crystal, space group, theory, remark, formation energy [eV/atom]
Pb2CdS2Se, "Cm, no. 8", mBEEF, -, -0.56
LiH3SO, "C2/m, no. 12", rVV10, -, -0.88
Rb6ICl5, "P-62m, no. 189", r2SCAN meta-GGA, -, -2.13
TaNbWMo, "P4mm, no. 99", PET-OMat-S (machine-learned potential), -, -0.10
LaRuSi3, "I4mm, no. 107", r2SCAN+rVV10, doubtful: it includes the strain energy of another functional's geometry, -0.74
MgRh2O6, P-31m, HSE06 hybrid DFT, -, -0.80
Al2B2P3As, P3m1, r2SCAN meta-GGA, -, -0.24
CaAu3Si, "I4mm, no. 107", DFT-LDA, -, -0.55
TaIrAl, "Imma, no. 74", r2SCAN+rVV10, -, -0.64
YPtAu2, "P4/mmm, no. 123", r2SCAN meta-GGA, -, -0.72
Hg4SSe2Te, "R3m, no. 160", rev-vdW-DF2, -, -0.13
ZnSc4P4S, "R3m, no. 160", r2SCAN+SOC, -, -1.12
Ba2TlSbO6, "I4/m, no. 87", DFT-LDA, -, -2.26
Pb3Zn2Se5, R3m, r2SCAN+rVV10, -, -0.65
Ag3AsS4, I-42m, DFT-LDA, doubtful: it includes the strain energy of another functional's geometry, -0.10
TaAlW6, P4/mmm, r2SCAN meta-GGA, -, 0.04